Simulation summary

Compound & Space group & System & Method & Remark & Result \\
\hline
RhSi (rhodium silicide) & No. 62 & He interstitial migration, kick-out path with He replacing lattice Si, fastest axis [010] & r2SCAN+rVV10 + harmonic transition-state theory on rescaled r2SCAN geometries and vibrations & not checked against measurements & log10 of the diffusivity in m²/s (100 °C) -18.8; log10 of the diffusivity in m²/s (400 °C) -13.1; log10 of the diffusivity in m²/s (800 °C) -10.4; activation energy of diffusion (Arrhenius slope at 400 °C) 0.96 eV; log10 of the diffusion prefactor D0 in m²/s (400 °C) -5.9 \\
added fluorine atom in amorphous Hf41Si11N48 & - & over-barrier hopping only, averaged over simulation cells & r2SCAN + harmonic transition-state theory & not checked against measurements; a most stable site has a host atom moved to another place, and a lower one may have been missed; mostly host atoms move at a saddle, so the prefactor is poor; for H in metallic glasses such barriers are mostly above the measured ones; a learned potential made the glass; may be off by several orders of magnitude & log10 of the diffusivity in m²/s (25 °C) -53.9; log10 of the diffusivity in m²/s (100 °C) -44.5; log10 of the diffusivity in m²/s (400 °C) -27.7 \\
Ta2N (ditantalum nitride) & No. 162 & P interstitial migration, direction of highest diffusivity, parallel to the (001) plane, at equilibrium P replaces one N and pushes it off its site & RPBE + harmonic transition-state theory on rescaled r2SCAN geometries and vibrations & not checked against measurements; the lowest interstitial has a host atom off its site, which may take a high barrier to reach; in the undisturbed crystal it would dissolve less, bind to vacancies more strongly and perhaps move faster; one saddle of the network is mostly a move of host atoms, with an assumed prefactor; reaching this path from the most stable site may cost more & log10 of the diffusivity in m²/s (100 °C) -40.3; log10 of the diffusivity in m²/s (400 °C) -25.4; log10 of the diffusivity in m²/s (800 °C) -18.4; activation energy of diffusion (Arrhenius slope at 400 °C) 2.49 eV; log10 of the diffusion prefactor D0 in m²/s (400 °C) -6.7 \\
W (tungsten) & No. 223 & Br interstitial migration & RPBE + harmonic transition-state theory on rescaled r2SCAN geometries and vibrations & not checked against measurements; the small cell strains the saddle, raising its energy; most of the impurity would be trapped at vacancies, so a measured diffusivity would be lower & log10 of the diffusivity in m²/s (100 °C) -16.0; log10 of the diffusivity in m²/s (400 °C) -11.6; log10 of the diffusivity in m²/s (800 °C) -9.6; activation energy of diffusion (Arrhenius slope at 400 °C) 0.72 eV; log10 of the diffusion prefactor D0 in m²/s (400 °C) -6.2 \\
MoN (molybdenum mononitride) & No. 62 & S interstitial migration, kick-out configuration with S in place of N at the energy minimum, transport along the fastest axis [010] & PBEsol + harmonic transition-state theory on rescaled r2SCAN geometries and vibrations & not checked against measurements; the small cell strains the interstitial, raising its energy; the barrier along one axis is at rougher settings; a lower path may have been missed; most of the impurity would be trapped at vacancies, so a measured diffusivity would be lower & log10 of the diffusivity in m²/s (100 °C) -68.9; log10 of the diffusivity in m²/s (400 °C) -41.2; log10 of the diffusivity in m²/s (800 °C) -28.4; activation energy of diffusion (Arrhenius slope at 400 °C) 4.60 eV; log10 of the diffusion prefactor D0 in m²/s (400 °C) -6.8 \\
CoSi (cobalt monosilicide) & No. 198 & Cl interstitial migration & r2SCAN + harmonic transition-state theory & not checked against measurements; the small cell strains the interstitial, raising its energy; the small cell strains the saddle, raising its energy; one saddle of the network is mostly a move of host atoms, with an assumed prefactor; an unconverged hop may be higher; a lower path may have been missed; most of the impurity would be trapped at vacancies, so a measured diffusivity would be lower & log10 of the diffusivity in m²/s (100 °C) -16.5; log10 of the diffusivity in m²/s (400 °C) -12.5; log10 of the diffusivity in m²/s (800 °C) -10.7; activation energy of diffusion (Arrhenius slope at 400 °C) 0.66 eV; log10 of the diffusion prefactor D0 in m²/s (400 °C) -7.5 \\
RuO2 (ruthenium dioxide) & No. 136 & Cl interstitial migration, kick-out configuration with Cl in place of O at the energy minimum, transport along the fastest axis [001] & RPBE + harmonic transition-state theory on rescaled r2SCAN geometries and vibrations & not checked against measurements; run without spin, though r2SCAN would give the crystal moments; one saddle of the network is mostly a move of host atoms, with an assumed prefactor; an unconverged hop may be higher; most of the impurity would be trapped at vacancies, so a measured diffusivity would be lower; reaching this path from the most stable site may cost more & log10 of the diffusivity in m²/s (100 °C) -20.9; log10 of the diffusivity in m²/s (400 °C) -14.7; log10 of the diffusivity in m²/s (800 °C) -11.8; activation energy of diffusion (Arrhenius slope at 400 °C) 1.03 eV; log10 of the diffusion prefactor D0 in m²/s (400 °C) -7.0 \\
N6Ta5 & No. 193 & O interstitial migration, slowest diffusion direction, parallel to the (001) plane & r2SCAN + harmonic transition-state theory & not checked against measurements; the real crystal is probably full of vacancies, unlike this ideal one; a lower path may have been missed; most of the impurity would be trapped at vacancies, so a measured diffusivity would be lower & log10 of the diffusivity in m²/s (100 °C) -38.7; log10 of the diffusivity in m²/s (400 °C) -24.2; log10 of the diffusivity in m²/s (800 °C) -17.5; activation energy of diffusion (Arrhenius slope at 400 °C) 2.41 eV; log10 of the diffusion prefactor D0 in m²/s (400 °C) -6.1 \\